Simulation summary

We ran LDA on an isolated sheet of In₂TeSe (remark: doubtful) and found that its VBM depth below vacuum is 5.73 eV.
When W3ZrS6Te2 (space group Imm2) (+2% uniaxial strain along [001]) is calculated with r2SCAN+D3(BJ), the density of states within about 0.4 eV of the Fermi energy is 0.363 states/eV per atom, the total energy per atom referenced to zero strain is 4.233 meV per atom and the tension-positive uniaxial stress is 3.240 GPa.
When Rh₅Ag₃ (space group No. 25) is calculated with r2SCAN, the volume is 15.0 A^3/atom.
We ran PBEsol on V₄Mo₃Co (space group No. 123) and found that its reflectivity R(λ = 589 nm) is 63.13 % and its refractive index n (λ = 193 nm) is 0.710.
When KRbNaHoF₆ (space group No. 216) is calculated with B3LYP, the calculated band gap is 7.20 eV.
When CrPt6Cu (space group Fm-3m) (at 4 GPa) is calculated with LDA, the density of states within about 0.2 eV of the Fermi energy is 1.081 states/eV per atom, the DOS spin polarization near E_F is 22.34 % and the maximum site-projected spin moment is 2.380 μ_B.
When Co₃Ni₂ (space group No. 166) is calculated with PBEsol, the formation energy per atom is 0.00 eV/atom.
We ran r2SCAN on BaAg2As2 (space group I4/mmm) (at 4 GPa) and found that its density of states within about 0.2 eV of the Fermi energy is 0.337 states/eV per atom.
We ran vdW-DF2 on Na₂MgCl₂Br₂ (space group No. 65) and found that its Debye temperature Θ_D from the average sound velocity is 234.2 K.
When SrCaPd2Al4Si2 (space group C2) is calculated with PBEsol, the density of states within about 0.2 eV of the Fermi energy is 0.294 states/eV per atom.
When GaAl₃P₃As (space group No. 160) (on the lattice of GaAl3P3Sb) is calculated with HSE06, the incompressibility is 65 GPa.
We ran vdW-DF on Li₃MoO₃H₃ (space group No. 146) and found that its incompressibility is 43 GPa.